Simulation summary

We ran DFT (r2SCAN) on a Zn atom (bonded to 4 O; 3.86 Å from the defect) at interstitial H (charge -1; as H on metal; nearest metals Zn at 1.6 Å, Zn at 1.7 Å, Ga at 3.7 Å, In at 3.8 Å and Zn at 3.9 Å) in amorphous InGaZnO4 of low density (4.75 g/cm³) (remark: such values missed their lab check; a learned potential made the glass; usually not the lowest form at this charge; includes a lasting rearrangement of the glass) and found that its nuclear quadrupole coupling constant C_Q of ⁶⁷Zn is -21.2 MHz and its quadrupolar asymmetry parameter ηQ is 0.27.

We ran ωB97X-D3(BJ) on gaseous SbO2Cl (name: chlorodioxoantimony) and found that its harmonic wavenumber of normal mode 1 of 6 in order of increasing frequency is 169 cm⁻¹, its harmonic wavenumber of normal mode 2 of 6 in order of increasing frequency is 172 cm⁻¹, its harmonic wavenumber of normal mode 3 of 6 in order of increasing frequency is 214 cm⁻¹, its harmonic wavenumber of normal mode 4 of 6 in order of increasing frequency is 407 cm⁻¹, its harmonic wavenumber of normal mode 5 of 6 in order of increasing frequency is 870 cm⁻¹ and its harmonic wavenumber of normal mode 6 of 6 in order of increasing frequency is 932 cm⁻¹.

Measurements on Ni3Si (Pm-3m) find a formation enthalpy of -35.5 kcal/mol (β', cubic). We ran RPBE on rescaled r2SCAN geometries on Ni3Si (Pm-3m) and found that its heat of formation is -0.43 eV/atom.

We ran HISS on V_O near the Si4O5N2/Si(001) interface (1.3 Å into the amorphous Si4O5N2 from interface 2, at a site bonded to 2 Si, Fermi level at the VBM of Si, against O2 molecules) (remark: one site in one model; not checked against measurements) and found that its E_form(q = +2) is 6.72 eV, its E_form(q = +1) is 6.84 eV and its E_form(q = 0) is 5.27 eV.